Calculated properties

Calculations on Al<sub>4</sub>GaAs<sub>5</sub> (I-4) with GFN1-xTB (tight binding) yield a bulk elastic modulus of 64 GPa.
Calculations on C6H6Ga2F2O4 (P-1) with SevenNet-0+D3(BJ) (machine-learned potential) yield a bulk elastic modulus of 22 GPa.
With PBEsol, we obtain for MoIr3Ni2 (C2/m) a bulk elastic modulus of 316 GPa.
Calculations on AuPbSb (F-43m) (with the lattice vectors of AuSnSb) with PET-OMat-S (machine-learned potential) yield a bulk elastic modulus of 82 GPa.
With MACE-MPA-0 (machine-learned potential), we obtain for LiCd<sub>2</sub>GaS<sub>4</sub> (I-4) (with the lattice vectors of LiCd<sub>2</sub>GaSe<sub>4</sub>) a bulk elastic modulus of 22 GPa.
Calculations on Na<sub>2</sub>BrI (R-3m) with PBEsol yield a bulk elastic modulus of 20 GPa.
With r2SCAN, we obtain for VAu (P4/mmm) a bulk elastic modulus of 193 GPa.
Calculations on Zr<sub>4</sub>CuNi (I422) with PBEsol yield a bulk elastic modulus of 124 GPa.
Calculations on RhMgIn<sub>3</sub> (Pm-3m) with PET-OMat-S (machine-learned potential) yield a bulk elastic modulus of 52 GPa.
With MACE-MPA-0 (machine-learned potential), we obtain for UPt<sub>5</sub>Al<sub>2</sub> (I4/mmm) a bulk elastic modulus of 193 GPa.
Calculations on CrWMo<sub>2</sub>C<sub>2</sub>N<sub>2</sub> (P-3m1) with MACE-MPA-0 (machine-learned potential) yield a bulk elastic modulus of 415 GPa.
Calculations on LaLuCu<sub>2</sub>O<sub>4</sub> (P-3m1) with GAM yield a bulk elastic modulus of 102 GPa.